Computed values

According to SevenNet-0+D3(BJ) (machine-learned potential), the neutral sulfur vacancy in ordered In0.25Ga0.75Se0.75S0.25 in P3m1 (under +2% of biaxial strain in the (0001) plane (on the ordered crystal's own axes), 32-atom cell, from the pure elements) has a defect formation enthalpy ΔHf of 2.43 eV.
According to r2SCAN meta-GGA, the neutral tin vacancy (site 2 of 2) in tin germanide (SnGe2) in P3m1 (24-atom cell, Ge-rich) has a defect formation enthalpy ΔHf of 2.26 eV.
According to SCAN, neutral antisite antimony on the arsenic sublattice in BiSbAs2O10 in P-1 (28-atom cell, from the pure elements) (remark: doubtful: it includes the strain energy of another functional's geometry) has a defect formation enthalpy ΔHf of 0.53 eV.
At the PBE+D3(BJ) level, neutral antisite phosphorus on the nitrogen sublattice (site 1 of 5) in Al6N5P in P3m1 (36-atom cell, from the pure elements) (remark: doubtful: it includes the strain energy of another functional's geometry) shows a defect formation enthalpy ΔHf of 2.90 eV.
According to DFT-LDA, a neutral Mg vacancy in beta-MgCl2 in P-3m1 (under +1% of biaxial strain in the (0001) plane, 72-atom cell, Mg-rich) (remark: doubtful: it includes the strain energy of another functional's geometry) has a defect formation enthalpy ΔHf of 8.21 eV.
At the MACE-MPA-0 (machine-learned potential) level, the neutral nitrogen vacancy (site 1 of 2) in hexagonal Ta2N in P-31m (27-atom cell, Ta-rich) shows a defect formation enthalpy ΔHf of 0.52 eV.
At the GGA-PBE level, the neutral oxygen vacancy (site 2 of 2) in barium oxide (BaO2) in Pnma (24-atom cell, O-rich) shows a defect formation enthalpy ΔHf of 0.66 eV.
At the RPBE level, neutral antisite tantalum on the niobium sublattice (site 1 of 3) in ordered Ta0.25Nb0.75N in Pmm2 (32-atom cell, from the pure elements) (remark: doubtful: it includes the strain energy of another functional's geometry) shows a defect formation enthalpy ΔHf of 0.01 eV.
At the GGA-PBE level, a neutral H interstitial in SnGe7 in Pmm2 (32-atom cell, Sn-rich) shows a defect formation enthalpy ΔHf of 1.15 eV.
At the GGA-PBEsol level, neutral hydrogen in an interstitial position in wurtzite CdTe (36-atom cell, Te-rich) (remark: doubtful) shows a defect formation enthalpy ΔHf of 1.64 eV.
At the r2SCAN+SOC level, neutral antisite platinum on the tungsten sublattice in intermetallic WPt2 in Immm (27-atom cell, Pt-rich) (remark: doubtful: it includes the strain energy of another functional's geometry) shows a defect formation enthalpy ΔHf of 0.02 eV.
At the PBE+D3 level, the neutral gallium vacancy in ordered Ga0.5Al0.5P in P3m1 (36-atom cell, from the pure elements) (remark: doubtful: it includes the strain energy of another functional's geometry) shows a defect formation enthalpy ΔHf of 4.51 eV.
According to TPSS, a neutral N vacancy (site 5 of 6) in Sn2Ge3SiN8 in Cm (28-atom cell, from the pure elements) (remark: doubtful: it includes the strain energy of another functional's geometry) has a defect formation enthalpy ΔHf of 1.73 eV.
At the GGA-PBE level, the neutral oxygen vacancy (next to 2 Ge and 1 Si) in ordered Si0.5Ge0.5O2 in Cmmm (24-atom cell, from the pure elements) shows a defect formation enthalpy ΔHf of 4.35 eV.
At the GGA-PBEsol level, a neutral Se-on-Sb antisite in a sheet of ScSbSeTe2 (35-atom cell, from the pure elements) shows a defect formation enthalpy ΔHf of 1.48 eV.
At the DFT-LDA level, the neutral nitrogen vacancy in molybdenum nitride (MoN) in P6_3/mmc (32-atom cell, N-rich) (remark: doubtful: it includes the strain energy of another functional's geometry) shows a defect formation enthalpy ΔHf of 2.27 eV.
At the r2SCAN+D3(BJ) level, the neutral tin vacancy (site 1 of 3) in silver tin antimonide (Ag12Sn3Sb) in Pmm2 (32-atom cell, from the pure elements) (remark: doubtful: it includes the strain energy of another functional's geometry) shows a defect formation enthalpy ΔHf of 1.46 eV.
According to rVV10, the neutral selenium vacancy in orthorhombic PdSe2 (24-atom cell, Se-rich) has a defect formation enthalpy ΔHf of 1.12 eV.
At the MACE-MPA-0 (machine-learned potential) level, the neutral oxygen vacancy (site 1 of 3) in ordered Sn0.75Ge0.25O2 in Cmmm (24-atom cell, from the pure elements) shows a defect formation enthalpy ΔHf of 4.13 eV.
According to PBE+D3(BJ), the neutral magnesium vacancy in rutile MgF2 in P4_2/mnm (24-atom cell, F-rich) has a defect formation enthalpy ΔHf of 1.77 eV.
According to GGA-PBEsol, the neutral aluminum vacancy (site 2 of 3) in Al5BN6 in R3 (48-atom cell, from the pure elements) has a defect formation enthalpy ΔHf of 8.25 eV.
At the SevenNet-l3i5 (machine-learned potential) level, neutral antisite aluminum on the phosphorus sublattice (site 2 of 3) in ordered AlP0.75As0.25 in R3m (32-atom cell, from the pure elements) shows a defect formation enthalpy ΔHf of 3.31 eV.
At the DFT-LDA level, neutral hydrogen in an interstitial position in SnSi2Ge3 in P3m1 (48-atom cell, from the pure elements) shows a defect formation enthalpy ΔHf of 0.92 eV.
At the GGA-PBE level, a neutral Li vacancy (site 2 of 2) in hexagonal LiO in P63/mmc (32-atom cell, O-rich) shows a defect formation enthalpy ΔHf of 0.44 eV.